Benchmark for ZrOsP (P-62m)

Lattice constant a. In the lab it is 6.46 Å (ordered Fe2P type). Calculations give 6.431 Å with r2SCAN meta-GGA.

Lattice constant c. Measurements give 3.842 Å (ordered Fe2P type). Calculations give 3.86 Å with r2SCAN meta-GGA.

Band gap. In the lab it is 0 eV (C22 (Fe2P type), a metal, no gap). Calculations give 0.00 eV with r2SCAN meta-GGA, 0.00 eV with r²SCAN+rVV10 and 0.00 eV with GGA-PBEsol.

Superconducting temperature. Measurements give 7.4 K (C22 (Fe2P type)) and 7.44 K (Fe2P type). Calculations give 17.4 K with anisotropic Eliashberg theory in PBEsol and 18.1 K with isotropic Eliashberg theory in PBEsol.